Computed values

TASK predicts that Sc2SeS2 [Immm] has a calculated smallest vertical gap minus fundamental gap at the TASK level of 0.24 eV.
TASK predicts that tetragonal ZnBeGe2N4 [No. 82] has a calculated smallest vertical gap minus fundamental gap at the TASK level of 0.00 eV.
TASK gives tetragonal KCuO [No. 139] a calculated smallest vertical gap minus fundamental gap at the TASK level of 0.07 eV.
TASK gives huntite-type LaSc3(BO3)4 a calculated smallest vertical gap minus fundamental gap at the TASK level of 0.00 eV.
TASK gives ErAlO3 [Pnma] (remark: 4f levels left out) a calculated smallest vertical gap minus fundamental gap at the TASK level of 0.07 eV.
TASK predicts that ilmenite-type ZnTiO3 [R-3] has a calculated smallest vertical gap minus fundamental gap at the TASK level of 0.03 eV.
TASK predicts that hexagonal Zn4InGaO7 [No. 194] has a calculated smallest vertical gap minus fundamental gap at the TASK level of 0.00 eV.
TASK predicts that chalcopyrite BeSiN2 has a calculated smallest vertical gap minus fundamental gap at the TASK level of 0.00 eV.
TASK predicts that orthorhombic Y3GaO6 [No. 36] has a calculated smallest vertical gap minus fundamental gap at the TASK level of 0.12 eV.
TASK gives MgCdSn2P4 [I-4] a calculated smallest vertical gap minus fundamental gap at the TASK level of 0.00 eV.
TASK predicts that orthorhombic Pr3GaO6 [No. 36] (remark: 4f levels left out) has a calculated smallest vertical gap minus fundamental gap at the TASK level of 0.15 eV.
TASK gives Ag2AlBO4 [I-4] a calculated smallest vertical gap minus fundamental gap at the TASK level of 0.35 eV.
TASK predicts that clinoenstatite-type MgGeO3 has a calculated smallest vertical gap minus fundamental gap at the TASK level of 0.14 eV.
TASK gives rhombohedral ScBr3 [No. 148] a calculated smallest vertical gap minus fundamental gap at the TASK level of 0.15 eV.
TASK gives LiHgAsO4 [Pnma] a calculated smallest vertical gap minus fundamental gap at the TASK level of 0.00 eV.
TASK gives hexagonal SrTiSi3O9 [No. 188] a calculated smallest vertical gap minus fundamental gap at the TASK level of 0.03 eV.